First-principles data

formula; space group; case; method; atomic volume [Å^3/atom]
Sc6NiTe2; P-62m; -1.6% uniaxial strain along [11-20]; PBEsol; 20.9